First-principles data

Task: estimate the v2-sregTM result for a (001) film of ZrNb2Mo2 (about 9 Å thick (on the ordered crystal's own axes), with W for the outermost Mo).
Answer: density of states within about 0.2 eV of the Fermi level 1.141 states/eV per atom

Q: What does HSE12s give for a (10-10)-oriented Pd$_6$Ge$_2$S surface (No. 189) (thickness t = 6.0 Å)?
A: The density of states within about 0.2 eV of the Fermi level is 0.355 states/eV per atom.